{"compound": "CaTaRh2(1 0 2) slab", "space_group": "P4/mmm", "system": "Rh termination above CaTa", "method": "r2SCAN", "isotropic surface stress f (tensile positive) [N/m]": 1.2}
{"compound": "B2 FeRh(1 0 0) slab", "system": "half a layer of Fe termination above Rh", "method": "r2SCAN", "isotropic surface stress f (tensile positive) [N/m]": 2.8}
{"compound": "Ru2Si(1 0 0) slab", "space_group": "Pnma", "system": "Si termination above Ru", "method": "r2SCAN", "isotropic surface stress f (tensile positive) [N/m]": 2.0}
{"compound": "La5Ru2", "space_group": "C2/c", "system": "(110) surface, ending in La over Ru", "method": "r2SCAN", "isotropic surface stress f (tensile positive) [N/m]": 0.3}